* Ag2CrBr6 [R-3]: MGGAC computed band-gap energy 0.00 eV
* ZnCd4Te5 [I-4, #82]: PBEsol computed band-gap energy 0.74 eV; vs experiment: Cd0.8Zn0.2Te (alloy, F-43m): optical gap 1.57 eV (300 K, transmission cut-on energy, optical transmission)
* AmOCl (americium(III) oxychloride) [P4/nmm, #129], (100) surface, 3.9 Å thick film: HSEsol (remark: doubtful) computed band-gap energy 2.44 eV
* Al4InP5 [I-4, #82]: PBEsol computed band-gap energy 1.54 eV
* Y3Sn7 [Cmmm], (100) surface, 8.7 Å film: HSE06 computed band-gap energy 0.00 eV
* Cd4S3Te [R3m, #160], (11-20) surface, 8.5 Å thick film: HSE06 computed band-gap energy 2.21 eV
* ZnRhScMg [F-43m, #216], (110) surface, 4.5 Å thick film: PBEsol computed band-gap energy 0.00 eV
* Na3TaS4 (sodium tetrathiotantalate) [I-42m, #121], (100) surface, 15.4 Å thick film: HSE06 computed band-gap energy 2.81 eV
* Pb4S7O [R3]: PBEsol computed band-gap energy 0.00 eV
* K3OBr [P4/mbm, #127], (100) surface, 7.3 Å thick film: mBEEF computed band-gap energy 1.26 eV
* SnPd8 [I4/mmm, #139]: HSE06 computed band-gap energy 0.00 eV
* Sn3InSe4 [P4/mmm, #123]: PBEsol computed band-gap energy 0.00 eV